Formula, Symmetry, System, Method, Remark, CBM effective mass [m0]
C4H4O2, No. 4, -, PBEsol+D3(BJ), -, 1.94
magnesium gallium vanadium oxide (Mg2GaVO6), No. 146, -, HSE06 hybrid DFT, -, 1.41
Ba2BiSbO6, C2/m, -, DFT-LDA, doubtful, 0.35
C8H18N2O4, No. 12, -, r²SCAN+D3(BJ), doubtful, 2.14
double perovskite WCa3O6, -, -, r2SCAN meta-GGA, -, 1.17
CO2-III, No. 64, at 0.5 GPa, EV93, -, 0.74
ordered Hg0.6Zn0.4Te, No. 8, -, EV93, -, 0.03
PdSrAs2O6, No. 160, -, rSCAN, -, 1.03